RPBE run on B at the Σ3 (112)[1-10] symmetric tilt grain boundary in fcc Rh, one solute atom per 0.71 nm² (remark: the same calculation in r2SCAN missed its lab check) finished: minimum segregation energy over all sites, relative to an interstitial site in bulk Rh (negative if bound) = -0.95 eV
r2SCAN run on interfacial O at coincident Rh(111)/TiN(001), substituting for Rh 0.8 Å from the interface plane, one solute atom per 1.00 nm², matched at 16:11 surface cells, rotated by 4.3°, TiN strained by 2.4% and -0.8% (remark: not checked against measurements; an idealized interface, with no sites tried inside the TiN) finished: E_seg relative to an interstitial site in bulk Rh (negative if bound) = -1.79 eV